When gaseous Zr(OMe)4(OMe2)⁺ (doublet, cation of: (dimethyl ether)tetramethoxozirconium) is calculated with ωB97X-D3(BJ), the shortest centre–ligand Zr–O bond distance is 1.906 Å, the longest Zr(center)–O(ligand) distance is 2.290 Å, the smallest oxygen–zirconium–oxygen angle is 82 deg and the ∠(O–Zr–O)_max is 174 deg.
We ran ωB97X-D3(BJ) on gaseous Zr(OMe)4(NHMe2) (name: (dimethylamine)tetramethoxozirconium) and found that its shortest centre–ligand Zr–O bond distance is 1.938 Å, its longest Zr(center)–O(ligand) distance is 1.981 Å, its r(Zr-N) is 2.434 Å, its narrowest N–Zr–O angle is 81 deg, its max. bond angle N-Zr-O is 179 deg and its smallest oxygen–zirconium–oxygen angle is 99 deg.